When the complex formed by substitutional Mn on the Ga site and substitutional Ge on the Ga site in gallium mononitride (GaN) (charge 0, spin 5/2, about C1 symmetry, nucleus: Ga with 4 N at 1.91 to 1.96 Å, 3.18 Å from the atom with the most spin, the lower in isotropic coupling's size of 2 such) is calculated with DD-PBE0 on HSE06 geometries (remark: the isotropic part lacks core polarization), the Fermi contact term for ⁶⁹Ga is 9.11 MHz and the ⁶⁹Ga anisotropic hyperfine parameter b (A∥ = a + 2b) is 0.64 MHz.